Computed values

When TiAg2 (Cmcm) is calculated with r2SCAN (remark: not the ground state), the net spin moment is 0.25 μB/atom.
We ran r2SCAN on the V-Fe compound V<sub>5</sub>Fe (#123) (using the Ta<sub>5</sub>Fe cell parameters) (remark: doubtful) and found that its net spin moment is 0.43 μB/atom.
When zinc cobalt nitride (Zn<sub>3</sub>CoN) (#123) is calculated with LAK, the net spin moment is 0.20 μB/atom.
We ran r2SCAN on CdMn<sub>4</sub>Se<sub>4</sub>Te (#8) (using the CdZn<sub>4</sub>Se<sub>4</sub>Te cell parameters) and found that its net spin moment is 2.00 μB/atom.
We ran HSE06 on the V-Mn-Ir-Ru compound V<sub>2</sub>MnIr<sub>2</sub>Ru (#107) and found that its net spin moment is 1.17 μB/atom.
When Fe2Co (P-3m1) (+1.5% biaxial strain in the (0001) plane) is calculated with r2SCAN, the net spin moment is 2.43 μB/atom.
When CaCoMnGe2 (I-4m2) is calculated with LDA, the net spin moment is 0.44 μB/atom.
When K<sub>2</sub>MnCl<sub>4</sub>Br<sub>2</sub> (#139) (+2.4% (001) biaxial strain, out-of-plane dimension fixed) is calculated with PBEsol, the net spin moment is 0.33 μB/atom.